Simulation summary

Crystal, Symmetry, Theory, Result, measured
CaO2, P63/mmc, optB86b-vdW, ρ 2.88 g/cm³; E_compound − E_competing phases 182 meV/atom, CaO2 (I4/mmm): density 3.23 g/cm³
K2V3SbO10, Pna21, r2SCAN+U, volume 15 A^3/atom, -
Li₆GeO, #166, DFT-r2SCAN, volume 14 A^3/atom, -
Zr2V3Mn, R-3m, DFT-r2SCAN, ρ 6.47 g/cm³; cohesion energy 4.84 eV per atom; electronic DOS g(EF) 0.80 per eV per atom, -
Rb2CaO2, Ibam, r2SCAN+rVV10, ρ 3.72 g/cm³; E_compound − E_competing phases 75 meV/atom; cohesion energy 3.83 eV per atom, -
Li₃Fe₄MoO₈, #12, r2SCAN+U, volume 10 A^3/atom, -
Cr₅Pt₄Ge, #83, DFT-PBE, magnetic moment 0.0 μB per atom, -
K₂MnPdF₆, #225, r2SCAN+U, ρ 3.90 g/cm³; E_compound − E_competing phases 51 meV/atom, -
KBiO₂, #6, rev-vdW-DF2, ρ 6.11 g/cm³, -
yavapaiite-type BaMo(PO₄)₂, -, r2SCAN+rVV10, magnetic moment 0.0 μB per atom, -
hexagonal BaH₂, -, DFT-HSE06, calculated band gap 2.7 eV, -
Pb₂Bi₂O₄Te, #141, DFT-HSE06, calculated minimum direct energy gap 1.49 eV, -
MnPdI, #160, r2SCAN+rVV10, magnetic moment 0.0 μB per atom, -
ThAs₂, #129, DFT-PBE, formation energy per atom -1.0 eV per atom, -
Ti₅MoSb₂, #132, DFT-r2SCAN, volume 17 A^3/atom, -
Na₂ZnSiO₄, #7, DFT-HSE06, calculated minimum direct energy gap 5.23 eV; ρ 3.35 g/cm³; E_compound − E_competing phases -25 meV/atom, density 3.4 g/cm³ (single crystal)